Computed values

When Li2Ag2MgCl6 [C2/m] is calculated with r²SCAN, the minimum Mg–Cl interatomic distance is 2.49 Å, the minimum Li–Cl interatomic distance is 2.54 Å and the minimum Ag–Cl interatomic distance is 2.71 Å. When InUI6 [R-3] is calculated with r2SCAN+U, the minimum In–I interatomic distance is 2.96 Å and the minimum U–I interatomic distance is 3.14 Å. We ran r2SCAN+rVV10 on C2H12F6N2Si [C2/c] and found that its minimum N–H interatomic distance is 1.02 Å, its minimum H–C interatomic distance is 1.09 Å and its minimum Si–F interatomic distance is 1.68 Å. When Y5Rh2Ga [I4/mcm] is calculated with r²SCAN, the minimum Y–Rh interatomic distance is 2.87 Å and the minimum Y–Ga interatomic distance is 3.22 Å. We ran r2SCAN+rVV10 on Sr11P10 [I4/mmm] and found that its shortest P–P distance is 2.29 Å and its minimum Sr–P interatomic distance is 2.87 Å. We ran r²SCAN on Eu3Ga4Ge6 [C2/m] and found that its shortest Ge–Ge distance is 2.49 Å, its minimum Ga–Ge interatomic distance is 2.51 Å, its minimum Eu–Ge interatomic distance is 2.99 Å and its minimum Eu–Ga interatomic distance is 3.05 Å. We ran r2SCAN+rVV10 on UH2I2Cl2 [C2/m] and found that its shortest H–H distance is 0.75 Å, its minimum U–Cl interatomic distance is 2.50 Å and its minimum U–I interatomic distance is 3.09 Å. We ran r²SCAN on Y2PtAu [Pmc21] and found that its minimum Y–Pt interatomic distance is 2.89 Å, its minimum Pt–Au interatomic distance is 2.93 Å and its minimum Y–Au interatomic distance is 2.96 Å.